Computed values

At the r2SCAN+U level, a (100)-oriented Mn15Si17O48 surface (P1, no. 1) (remark: may be polar) shows a surface energy of 0.9 J/m². At the DD-r2SCANH level, RbTm5S8 (C2/m) (remark: 4f levels left out) shows an excess of the least direct gap over the band gap by DD-r2SCANH of 0.13 eV. According to G₀W₀@r2SCAN, CdHfO3 (Pnma) (start: r²SCAN) has a least direct gap by G0W0 from r2SCAN of 4.29 eV and an excess of the least direct gap over the band gap by G0W0 from r2SCAN of 0.00 eV. At the r2SCAN+rVV10 level, NaLiCu4Sn2 (P-3m1, no. 164) shows a volume of 18 Å³ per atom. At the r2SCAN, against HSE06's band edges level, interstitial H in RbKCu2Te2 (Cm) shows a defect's deepest level, from the nearer band edge of 0.13 eV and a defect's acceptor level, above the valence-band top of 0.13 eV. At the r2SCAN meta-GGA level, V_{Sn}⁰ in KSn2I4Br (Cmcm, no. 63) (Sn-rich) shows a defect formation energy of 1.6 eV. According to HSE06 hybrid DFT, CaPbSiO5 (C2/c, no. 15) has a calculated least direct gap of 3.50 eV. At the r2SCAN+rVV10 level, Ba2YPaO6 (Fm-3m) shows a net moment of 0.0 μB per atom. At the r2SCAN+U level, Mg10Ni3O16 (C2/m, no. 12) shows a net moment of 0.0 μB per atom. At the r2SCAN's bands with HSE06's correction to the gap (without spin-orbit coupling) level, Si2C (P42/ncm) (temperature: 300, carriers: holes, doping: 19) shows a calculated band gap of the bands used of 1.69 eV. According to r2SCAN meta-GGA, CuZr8N8S5 (R3m, no. 160) has a density of 5.47 g/cm³, an energy above competing phases of 35 meV/atom, a cohesive energy of 6.45 eV/atom and a states at Fermi level of 0.04 per eV per atom. According to r2SCAN meta-GGA, AgZnAuSiTe4 (I-4, no. 82) has a density of 6.38 g/cm³, an energy above competing phases of 36 meV/atom and a cohesive energy of 2.88 eV/atom. According to r2SCAN meta-GGA, Y3Pt8Al19 (P63/mmc) has an energy of formation of -1.0 eV per atom. According to r2SCAN+rVV10, the (010) surface of Mg2MnN2 (Ibca) has a surface energy of 2.1 J/m². At the r2SCAN+rVV10 level, Bi31MoAs16SeS31 (Pm, no. 6) shows an energy of formation of -0.3 eV per atom. According to r2SCAN meta-GGA, WB4 (P63/mmc, no. 194) has a net moment of 0.0 μB per atom.